Randomly distributed substitutional Al on Ir sites in cubic Ir (No. 225) (2.9 defects per 100 lattice sites) was studied in DFT (PBEsol), where its typical distance from Al to the nearest Al equals 4.48 Å, its typical distance from Al to the nearest Ir equals 2.69 Å and its typical distance from Ir to the nearest Ir equals 2.70 Å.